- Ge2 Ni2 Ti1 Zr1 (R3m, rhombohedral): HISS highest zone-center phonon frequency of the computed cell 306.0 1/cm
- C4 Fe1 O4 (Ibam, orthorhombic): r2SCAN+rVV10 highest zone-center phonon frequency of the computed cell 2174 1/cm
- Ag1 In1 Mn1 S3 (P1, triclinic), (001) plane strained biaxially by +2%, remaining dimensions unchanged: PBEsol highest zone-center phonon frequency of the computed cell 317.4 1/cm, largest local magnetic moment (spin contribution) 4.040 μB, energy difference ΔE with respect to the unstrained lattice 7.215 meV atom⁻¹, average of the two in-plane principal stresses (tension taken as positive) 2.483 GPa
- Sn4SeS3 (Cm): rVV10 highest zone-center phonon frequency of the computed cell 227.0 1/cm, SnS–SnSe mixing energy (P21/m endmembers as reference) 4.431 meV atom⁻¹